Calculated properties

- O4 V2 Zn1 (space group Cm, monoclinic): HSE06 hybrid DFT calculated band gap 2.77 eV
- Bi1 Lu1 O6 Yb2 (space group P2$_1$/c, monoclinic): r2SCAN meta-GGA calculated band gap 0.18 eV
- Pd9 Pt1 Sc2 (space group P4/mmm, tetragonal): r2SCAN meta-GGA calculated band gap 0.00 eV
- Fr2CuBrCl3 (space group I4mm): r2SCAN+rVV10 calculated band gap 0.00 eV
- La3 O14 Pr1 Zr4 (space group R$\bar{3}$m, rhombohedral): HSE06 hybrid DFT (remark: 4f levels left out) calculated band gap 5.51 eV
- Hf2 Pt1 Si2 (space group P4/mbm, tetragonal): HSE06 hybrid DFT calculated band gap 0.00 eV
- Cu1 Ru4 Ti5 (space group P4/mmm, tetragonal): r2SCAN meta-GGA calculated band gap 0.00 eV
- Br1 Cl2 O1 Ta1 (space group C2/m, monoclinic): r2SCAN+rVV10 calculated band gap 3.04 eV